{"formula": "Zn at the (11-24)[1-100] symmetric tilt grain boundary of hcp Ru", "case": "one solute atom per 0.65 nm²", "xc": "RPBE", "remark": "the same calculation in r2SCAN missed its lab check", "segregation energy from a substitutional site in bulk Ru (negative if bound) (most stable site) [eV]": -0.74}